With rev-vdW-DF2, we obtain for an ordered monolayer of the carboxylic acid C7H6O2 (R-COOH → RCOO* + ½ H2, R = phenyl) on clean TiN(100) surface (4.48 molecules/nm², 2 per cell) (remark: not checked against measurements) an energy change per molecule on reaction of the gas with the uncoated surface (negative if energy is released) of -2.59 eV, a ΔE_rxn per unit area (vs uncoated surface + gas, negative if exothermic) of -11.6 eV/nm² and a bare-substrate work function of 3.18 eV.
Calculations on a complex of a lattice vacancy and a substitutional nitrogen impurity in diamond cubic Si (space group Fd-3m, #227) (charge 0, spin 1/2, about Cs symmetry, nucleus: Si with 4 Si at 2.36 Å, 5.92 Å from the atom with the most spin, mean of 2 alike) with HSE06 hybrid DFT (remark: the isotropic part lacks core polarization) yield a ²⁹Si HFC Axx (principal value of smallest magnitude) of -9.66 MHz, an intermediate-magnitude principal value of the ²⁹Si hyperfine tensor of -10.1 MHz and a largest-magnitude principal component of A(²⁹Si) of -15.9 MHz.
Calculations on an N atom (bonded to 6 Ti at 2.02 to 2.16 Å; 3.4 Å from the defect's centre; 2.1 Å into the electrode from the electrode's outer plane) at interstitial H (3.1 Å into the electrode from the electrode's outer plane) in a stack of monoclinic HfO2(010) sandwiched between TiN(001) electrodes with LAK ΔSCF on r²SCAN geometries (remark: atoms' shifts narrowly missed their lab check; one small model of the interface; the stack has a lower, rebuilt form) yield a ΔEB(N 1s) relative to the same atom in the defect-free system of -0.04 eV.
With rev-vdW-DF2, we obtain for Br-doped Pt(111) (one substitutional dopant, site 4.6 Å below the surface) a height h of Br above the top atoms of the bare surface of -4.26 Å, a Br offset from the lattice site of 0.32 Å, a Br–Pt nearest-neighbour distance of 2.64 Å, a Bader net atomic charge Q(Br) of 0.12 e and a maximum relaxation distance of any host atom of 0.12 Å.
Calculations on a Si atom (bonded to 3 C and N; one of 2 alike) of intact adsorbed SiMe3(NHSiMe3) on dehydrated amorphous SiO2 with strained, exposed Si sites and 1.4 free OH/nm² (θ = 0.69 nm⁻²) with HSE06 ΔSCF on r²SCAN+rVV10 geometries (remark: not checked against measurements; one small patch, and a learned potential made the glass; the surface is metastable, as it has a lower form) yield a core-level Si 2p3/2 binding-energy shift (relative to Si bonded to N and 3 C in gaseous SiMe3(NHSiMe3)) of 1.28 eV.
Calculations on a Zn atom (bonded to 4 O at 1.88 to 2.05 Å) in low-density a-InGaZnO4 (ρ = 4.75 g/cm³) (undefected host, quenched structure no. 4) with HSE06 on r²SCAN geometries (remark: such values missed their lab check; a learned potential made the glass) yield a ⁶⁷Zn NMR quadrupolar coupling parameter C_Q of -17.0 MHz.
With HSE06-D3(BJ)//r²SCAN+rVV10, we obtain for the reaction N-H* + TiBr4 → N-TiBr3* + HBr on amorphous Si3N4, surface groups: 4.3 NH2/nm² + 4.3 NH/nm² (A = 1.16 nm² per cell) (remark: not checked against measurements; its edge-sharing tetrahedra may be unusually reactive; one patch of a glass that a learned potential made; the adsorbed by-product has given its proton to another atom; the slab has a lower form) a ΔE_rxn (separated reactants → adsorbed products) of -1.57 eV and a product desorption energy of 0.89 eV.
Calculations on the reaction Si2H6(g) → SiH3* + SiH3* (dissociative adsorption; SiH3 goes to the C atom and SiH3 to the Si atom) at an atom of a step's edge and a top atom bonded to it (bare Si and bare C) on 4H-SiC(000-1) with bilayer-height steps and H termination away from the reaction site (A = 2.62 nm² per surface cell) with r²SCAN+rVV10 (remark: not checked against measurements) yield a binding energy before reaction (negative if bound) of -0.58 eV and a reaction energy ΔE, separated reactants → product, at the most favorable site found of -3.00 eV.
With r²SCAN-D4//ωB97X-D3(BJ), we obtain for the gas-phase dissociation ZnMe(OEt) → ZnMe + OEt (remark: not checked against measurements; a structure keeps a stray imaginary mode) a D_0 of 3.52 eV.
Calculations on the O vacancy in Ti3AlC(001)/a-HfO2/Ti3AlC(001) (amorphous HfO2 region, 3.8 Å away from the last atomic plane of the electrode at interface 1, bonded to 4×Hf, 7.2×10¹³ cm⁻²) with r2SCAN meta-GGA (remark: one site in one model; not checked against measurements) yield a defect formation energy at the electrode Fermi level, referenced to O2 molecules of 6.50 eV, a ΔE_scav for O from this site to an interstitial position in the bulk-like part of the electrode (< 0 favourable) of 2.14 eV, an E_scav(O), this site → pre-existing V_C in the electrode (negative = exothermic) of 0.64 eV and an energy change on moving this site's O atom to the closer interface (negative if energetically favorable) of 1.58 eV.
With r²SCAN on r²SCAN+rVV10 geometries, we obtain for the reaction Ge-S + HF → Ge-F + H-S of one molecule with one Ge-S bond in a-GeS2 (scission of a representative 2.26 Å bond, with 4 S around the attacked germanium and 2 Ge subtending 82° at the leaving sulfur) (remark: not checked against measurements; a learned potential made the glass) a relative energy ΔE of the reactant complex (free gas + empty glass = 0) of 0.15 eV.
With CCSD(T)//ωB97X-D3(BJ), we obtain for the gas-phase dissociation W(O)Me → WMe + O (remark: not checked against measurements) a D_0 of 7.34 eV.